- H/Si(100)-(2×1) at one H per dimer atom, reaction MoO2Br2 → MoO2Br* + Br* (opening one of the surface's Si-Si bonds), in-plane cell area 1.18 nm², pressure of the gas 10 Pa: transition-state theory on HSE06-D3(BJ)//r²SCAN+rVV10 (remark: r2SCAN+rVV10 missed its lab check on sticking probabilities; a lower path may exist; with estimated vibrations) log10 of the rate constant of the reaction from the adsorbed state in s⁻¹ (250 °C) -5.4
- gas-phase dissociative ionization e⁻ + MoCp(CO)2 → MoCp(CO) + CO⁺ + 2 e⁻: r²SCAN-D4//ωB97X-D3(BJ) (remark: not checked against measurements; a ground state's spin is unsure) thermochemical threshold energy at 0 K 16.21 eV
- β-Si3N4 (space group P63/m), Mg on Si's site next to interstitial H, charge -1, atom: N with 2 Si at 1.65 Å and 1 Mg at 1.91 Å, 1.9 Å from the defect: r²SCAN ΔSCF (remark: such values missed their lab check) core-level N 1s binding-energy shift (relative to the same site in the perfect crystal) -2.17 eV, core-level N 1s binding-energy shift (relative to the mean over N's sites in the perfect crystal) -2.07 eV, initial-state part of the N 1s shift (relative to the same site in the perfect crystal) -2.22 eV, final-state (screening) part of the N 1s shift (relative to the same site in the perfect crystal) 0.05 eV
- aqueous conversion of [Mn(NO3)(OH)(H2O)4] (octahedral, sextet, ligand bound by 1 O) to [Mn(NO3)(OH)(H2O)3] (octahedral, sextet, ligand bound by 2 O), balanced by liquid water; ligand, in any protonation state: nitrate: LC-ωPBE-D3(BJ)/SMD//B3LYP-D4 with no outer waters (remark: not checked against measurements) standard Gibbs energy change at 25 °C -9.3 kJ/mol
- S substituting for Co at the coincidence interface of Si-terminated CoSi2(111) with β-Si3N4(0001), one solute atom per 0.49 nm², matched at 4:1 surface cells, rotated by 0°, Si3N4 strained by -1.2% and -1.2%: DFT (PBEsol) (remark: the same calculation in r2SCAN missed its lab check; an idealized interface, with no sites tried inside the Si3N4; the fracture surfaces are metastable) Rice-Wang change in the work of separation per solute atom (negative if embrittling) (solute on the CoSi2 fracture surface) -0.91 eV
- bixbyite In₂O₃ (space group Ia-3), fluorine in an interstitial position (Fᵢ), charge 0, spin 1/2, about C1 symmetry, nucleus: O with 3 In at 2.11 to 2.27 Å and 1 F at 2.26 Å, with the most spin: DD-PBE0 on HSE06 geometries isotropic ¹⁷O hyperfine coupling a -49.5 MHz, axial ¹⁷O hyperfine coupling b (A∥ = a + 2b) -129 MHz, quadrupole coupling eQVzz/h of ¹⁷O -13.2 MHz, net spin on the atom (in its Voronoi cell) 0.853 electrons
- amorphous InGaZnO₄ with a low mass density of 5.53 g cm⁻³, Ga atom (neighbours O at 1.83, 1.84, 1.86 and 1.90 Å; nearest metal Zn at 3.02 Å; 4.4 Å from the defect) at an O vacancy (charge +1; the missing O was bonded to 2 Ga and 2 Zn; nearest metals Zn at 1.8 Å, Ga at 2.1 Å, Ga at 2.4 Å, Zn at 2.6 Å and Ga at 3.1 Å): LAK on r²SCAN geometries (remark: not checked against measurements; a learned potential made the glass; the isotropic part lacks core polarization; this form is never the stable one in HSE06) isotropic ⁶⁹Ga hyperfine coupling 32.8 MHz, principal ⁶⁹Ga hyperfine value (smallest in size) 29.6 MHz, principal ⁶⁹Ga hyperfine value (middle in size) 29.8 MHz, principal ⁶⁹Ga hyperfine value (largest in size) 39.0 MHz
- baddeleyite-type HfO₂, vacancy–nitrogen defect pair (V_O–N_O), charge 0, spin 1/2, on the O site with 4 Hf at a mean 2.20 Å and the O site with 3 Hf at a mean 2.08 Å, about C1 symmetry, nucleus: Hf with 5 O at 2.05 to 2.25 Å and 1 N at 2.08 Å, 3.44 Å from the atom with the most spin: DD-PBE0 on HSE06 geometries net spin on the atom (in its Voronoi cell) 0.171 electrons
- gas-phase ligand exchange WH2Cp2 + Zn(C2H5)2 → WH(C2H5)Cp2 + ZnH(C2H5): ωB97M-V//ωB97X-D3(BJ) (remark: not checked against measurements) reaction enthalpy at 298 K 40.7 kJ/mol, Gibbs energy of reaction at 100 °C and 1 bar 47.9 kJ/mol, Gibbs energy of reaction at 200 °C and 1 bar 49.1 kJ/mol, Gibbs energy of reaction at 300 °C and 1 bar 50.0 kJ/mol, Gibbs energy of reaction at 400 °C and 1 bar 50.9 kJ/mol
- clean (110)-oriented RuAl surface, Ru atom (bonded to 4 O, and to 2 Al and 2 Ru of the surface) of intact adsorbed RuO4, adsorbate coverage of 1.00 per nm²: RPBE ΔSCF on r²SCAN+rVV10 geometries (remark: its lab check passed, but had no case like this; partly dissociated, with a bond stretched by over 18%; its calibration, in a metal, may not carry over; at best metastable, as a reacted form is lower; less sure for a transition metal in a compound) core-level Ru 3d5/2 binding energy (from the Fermi level, calibrated to one measured line) 279.56 eV
- Ta₂Be (space group I4/mcm): r²SCAN+SOC (remark: not checked against measurements) Fermi surface area summed over both spins 25.0 Å⁻², mean Fermi velocity 4.21 ×10⁵ m/s, density of states at the Fermi level 0.590 states/(eV atom)
- amorphous In-Zn oxide (In:Zn = 1:5), Zn atom (neighbours O at 1.93, 1.98, 2.01 and 2.11 Å; H at 1.67 Å; nearest metal In at 2.95 Å; 1.67 Å from the defect) at interstitial H (charge 0; as H on metal; nearest metals Zn at 1.7 Å, Zn at 1.7 Å, Zn at 2.4 Å, Zn at 2.5 Å and Zn at 2.9 Å): HSE06 on r²SCAN geometries (remark: a learned potential made the glass; the structure isn't a minimum in HSE06; this form is never the stable one in HSE06) net s spin on the atom (in its PAW sphere) -0.012 electrons, net p spin on the atom (in its PAW sphere) 0.003 electrons, net d spin on the atom (in its PAW sphere) 0.074 electrons